We ran mBEEF on trigonal caesium hexafluoromanganate(IV) [P3̄m1, no. 164] (remark: doubtful) and found that its electron effective mass is 5.93 m0.